At the r2SCAN level, Ba3ZnSi3 (space group Imm2) shows an average Ba Bader charge of 1.16 e, an average Zn Bader charge of -0.20 e and an average Si Bader charge of -1.10 e.
According to r²SCAN+rVV10, ReH₆Cl₁₂ (space group P-1) has an average Re Bader charge of 2.13 e, an average H Bader charge of 0.36 e and an average Cl Bader charge of -0.36 e.
According to r2SCAN, Sr₃Pt₃In intermetallic (space group C2/m) has an average Sr Bader charge of 1.35 e, an average Pt Bader charge of -1.47 e and an average In Bader charge of 0.34 e.
According to r2SCAN, Nb₆MoRh intermetallic (space group Pm-3) has an average Nb Bader charge of 0.47 e, an average Mo Bader charge of -1.05 e and an average Rh Bader charge of -1.79 e.
At the r2SCAN level, ordered Ba₀.₁₂₅Sr₀.₈₇₅TiO₃ (space group Pm-3m) shows an average Ba Bader charge of 1.56 e, an average Sr Bader charge of 1.63 e, an average Ti Bader charge of 2.34 e and an average O Bader charge of -1.32 e.
According to r2SCAN, YSc₅Pd₆ intermetallic (space group Cmmm) has an average Y Bader charge of 1.65 e, an average Sc Bader charge of 1.59 e and an average Pd Bader charge of -1.60 e.
According to r2SCAN, Sc₆GeAs₃S₂ (space group C2/m) has an average Sc Bader charge of 1.66 e, an average Ge Bader charge of -1.81 e, an average As Bader charge of -1.72 e and an average S Bader charge of -1.50 e.
According to r2SCAN, V₄SbS₈ (space group F-43m) has an average V Bader charge of 1.50 e, an average Sb Bader charge of 1.29 e and an average S Bader charge of -0.91 e.
At the r2SCAN level, SrGa2AlGe (space group Imm2) shows an average Sr Bader charge of 1.38 e, an average Ga Bader charge of -0.53 e, an average Al Bader charge of 1.06 e and an average Ge Bader charge of -1.39 e.
At the r²SCAN+rVV10 level, La₃PN (space group P2₁/m) shows an average La Bader charge of 1.23 e, an average P Bader charge of -1.90 e and an average N Bader charge of -1.79 e.
At the r2SCAN level, Y3Mg4Cu2 (space group C2/m) shows an average Y Bader charge of 1.17 e, an average Mg Bader charge of 0.54 e and an average Cu Bader charge of -2.83 e.
According to r²SCAN+rVV10, K₂TeS₄ (space group C2/m) has an average K Bader charge of 0.82 e, an average Te Bader charge of 0.52 e and an average S Bader charge of -0.54 e.
At the r2SCAN level, Ni₃Pd₃Pt intermetallic (space group R-3) shows an average Ni Bader charge of 0.29 e, an average Pd Bader charge of -0.13 e and an average Pt Bader charge of -0.47 e.
According to r2SCAN, Cu₆GaO₈Br (space group Fm-3m) has an average Cu Bader charge of 1.20 e, an average Ga Bader charge of 1.97 e, an average Br Bader charge of -0.69 e and an average O Bader charge of -1.06 e.
According to r2SCAN, La4Ti3O8S4 (space group C2) has an average La Bader charge of 2.08 e, an average Ti Bader charge of 2.21 e, an average O Bader charge of -1.25 e and an average S Bader charge of -1.23 e.
At the r2SCAN level, ZnPdScO4 (space group C2/c) shows an average Zn Bader charge of 1.35 e, an average Pd Bader charge of 1.21 e, an average Sc Bader charge of 2.09 e and an average O Bader charge of -1.16 e.